According to PBEsol, a 2D sheet of SbSeO (C2) (1 layer) has an ionization potential of 4.8 eV.
According to LDA, CsCuBr₃(100) (I4/mmm) (7.3 Å film) has an ionization potential of 6.3 eV.
At the HSE06+D3 level, a 2D sheet of Pd₂S₃ (Pmmn) (1 layer) shows an ionization potential of 5.7 eV.
At the r2SCAN level, the (100) surface of AlHfNbO6 (P42nm) (4.7 Å film) shows an ionization potential of 7.9 eV.
At the PBEsol level, Fr₄RbBr₅(100) (Immm) (10.2 Å film) shows an ionization potential of 5.3 eV.
According to WC, ordered Cd₀.₂Zn₀.₈O(100) (I-4) (11.0 Å film) has an ionization potential of 5.8 eV.
At the EV93 level, LiBeAs(11-20) (P6₃mc) (3.8 Å film) shows an ionization potential of 3.5 eV.
According to HSEsol, BiF₂Cl(001) (Cmcm) (10.8 Å film) has an ionization potential of 8.9 eV.
According to HSE06, CuAlSe₂(101) (P4₂/m) (12.5 Å film) has an ionization potential of 6.6 eV.
At the r2SCAN+D3(BJ) level, a sheet of GeSbTe (Pnna) (2 layers) shows an ionization potential of 5.2 eV.
According to r2SCAN+D3(BJ), Na₃BiO₄(110) (P2/c) (8.5 Å film) (remark: doubtful: the cell's symmetry or starting geometry may have kept it from a lower structure) has an ionization potential of 4.4 eV.
At the LDA level, SrOsO₃(001) (C2/m) (16.4 Å film) shows an ionization potential of 4.0 eV.
At the HSE06 level, a 2D sheet of InGeS₃ shows an ionization potential of 6.1 eV.
According to HSEsol, CaHfS₃(100) (Pnma) (3.5 Å film) has an ionization potential of 5.8 eV.
As measured, CuSbS2 (phase not stated) has an ionisation energy of 4.98 eV (surface cleaned in vacuo, thermally treated, XPS). At the MS-B86bl level, the (001) surface of CuSbS2 (C2/c) (5.3 Å film) shows an ionization potential of 4.5 eV.
At the HSE12s level, the (110) surface of BaYAgSe3 (Cmcm) (12.1 Å film) shows an ionization potential of 5.3 eV.
At the HSE06 level, the (010) surface of AuTe2Cl (Cm) (4.0 Å film) shows an ionization potential of 6.1 eV.
According to PBEsol, Ga₂Al₂PSb₃(010) (Cm) (10.5 Å film) has an ionization potential of 4.8 eV.
At the PBEsol level, Cd₅SSe₃Te(11-20) (R3m) (4.3 Å film) shows an ionization potential of 5.7 eV.
At the r2SCAN level, HgZn₃STe₃(11-20) (P3m1) (4.2 Å film) shows an ionization potential of 5.8 eV.
At the HSE06+D3 level, a 2D sheet of TiP₂O₆F₂ (P-3m1) (3 layers) shows an ionization potential of 9.1 eV.
At the HSE06 level, CsInBr₃(110) (Fm-3m) (12.1 Å film) shows an ionization potential of 5.8 eV.
At the SG4 level, InAl₄As₄Sb(11-20) (R3m) (8.3 Å film) shows an ionization potential of 5.0 eV.
According to HSE06, GaAl₂BN₄(100) (I-4) (6.3 Å film) (remark: doubtful: a missing or small moment may come from starting with too little spin, or none) has an ionization potential of 6.1 eV.
At the PBEsol level, a 2D sheet of GeSe (remark: doubtful) shows an ionization potential of 5.7 eV.
At the r2SCAN+rVV10 level, Ca₂CdSb₂(110) (Pnma) (7.7 Å film) shows an ionization potential of 4.1 eV.
At the PBEsol level, Ruddlesden-Popper Rb₃Cd₂Cl₇(001) (13.1 Å film) shows an ionization potential of 6.0 eV.
At the PBEsol level, Sr₂NF(001) (Fd-3m) (7.9 Å film) shows an ionization potential of 2.5 eV.
At the mTASK level, SnPo(110) (F-43m) (7.6 Å film) shows an ionization potential of 4.3 eV.
At the HSE06 level, the (100) surface of InGa4As4Sb (Imm2) (4.1 Å film) shows an ionization potential of 5.3 eV.
According to PBEsol, CsCl-type CsH(110) (13.1 Å film) has an ionization potential of 2.8 eV.
At the MS-B86bl level, a (100) surface slab of Rb₃NiO₂ (about 9 Å thick) shows an ionization potential of 1.3 eV.